Computed values

compound	symmetry	case	functional	remark	surface energy [J/m^2]
RbAsF6	R-3	(11-20) surface, 7.6 Å film	PBEsol+D3(BJ)	doubtful: it includes the strain energy of another functional's geometry	0.19
hexagonal LaRu$_{3}$SiSb(11-20) surface	P-6m2	slab thickness = 5.7 Å	PBEsol	-	1.58
monoclinic ordered Hf$_{0.5}$Zr$_{0.5}$O$_{2}$(0 1 0) surface	Pc	slab thickness = 15.1 Å	LDA	doubtful: it includes the strain energy of another functional's geometry	2.20
monoclinic ordered TiSi$_{0.5}$Ge$_{1.5}$(1 0 0) surface	C2	slab thickness = 6.5 Å	r²SCAN	doubtful: it includes the strain energy of another functional's geometry	1.55